Computed values

* orthorhombic ScCoSi (space group No. 62): r²SCAN electron occupation of the 3d subshell per scandium atom 1.9, centroid of the occupied Sc 3d PDOS (E$_F$ = 0) -2.26 eV, electron occupation of the 3d subshell per cobalt atom 8.0, centroid of the occupied Co 3d PDOS (E$_F$ = 0) -2.03 eV, electron occupation of the 3p subshell per silicon atom 3.2, centroid of the occupied Si 3p PDOS (E$_F$ = 0) -3.34 eV
* triclinic NpPuO$_6$ (space group No. 2): r²SCAN+rVV10 formation enthalpy -2.79 eV per atom
* trigonal LaGaSn (space group No. 156): r²SCAN ε$_2$ at 0.5 eV excluding the intraband (Drude) term 22, ε$_2$ at 0.75 eV excluding the intraband (Drude) term 48, ε$_2$ at 1 eV excluding the intraband (Drude) term 36, ε$_2$ at 1.25 eV excluding the intraband (Drude) term 29, ε$_2$ at 1.5 eV excluding the intraband (Drude) term 22, ε$_2$ at 2 eV excluding the intraband (Drude) term 19
* orthorhombic Rb$_2$KU$_2$O$_7$ (space group No. 63): r²SCAN+U main component V$_{zz}$ of the EFG tensor at K -0.25 ×10²¹ V/m², K-site field-gradient asymmetry parameter 0.01, absolute value of the nuclear quadrupole coupling constant of potassium 0.369 MHz, position of the highest-frequency peak in the potassium NQR spectrum 0.185 MHz
* hexagonal CaPd$_6$Sn$_4$ (space group No. 187): r²SCAN G-modulus 22.2 GPa, Young modulus 62.6 GPa, negative ratio of transverse to axial strain 0.41, theoretical density 9.05 g/cm3, K 117 GPa, universal anisotropy factor A$_U$ 0.37
* hexagonal TaWSe$_4$ (space group No. 187): r²SCAN+rVV10 density of states at the Fermi energy including spin-orbit interaction 0.30 per eV per atom
* orthorhombic LaGaOS$_2$ (space group No. 57): r²SCAN bulk modulus 85 GPa
* tetragonal CuAu$_5$Si (space group No. 123): r²SCAN electron occupation of the 3d subshell per copper atom 9.8, centroid of the occupied Cu 3d PDOS (E$_F$ = 0) -2.17 eV, electron occupation of the 5d subshell per gold atom 9.7, centroid of the occupied Au 5d PDOS (E$_F$ = 0) -4.95 eV, electron occupation of the 3p subshell per silicon atom 3.1, centroid of the occupied Si 3p PDOS (E$_F$ = 0) -4.96 eV
* monoclinic C$_{16}$H$_{12}$N$_6$O$_6$ (space group No. 14): r²SCAN+rVV10 cell volume per atom 9.5 Å3/atom
* monoclinic Th$_2$OsZn (space group No. 11): r²SCAN mean Bader atomic volume of thorium 24.6 Å3, mean Bader atomic volume of osmium 27.9 Å3, mean Bader atomic volume of zinc 20.7 Å3
* Mg2ZnGa (space group Amm2): r²SCAN elastic tensor component C$_{11}$ 132 GPa, elastic tensor component C$_{12}$ 36.7 GPa, elastic tensor component C$_{13}$ 27.9 GPa, elastic tensor component C$_{22}$ 57.4 GPa, elastic tensor component C$_{23}$ 44.7 GPa, elastic tensor component C$_{33}$ 122 GPa
* La2Rh3IrSi4 (space group P-4m2), 193Ir Mössbauer spectrum: r²SCAN isomeric shift of iridium referred to Ir metal 0.08 mm/s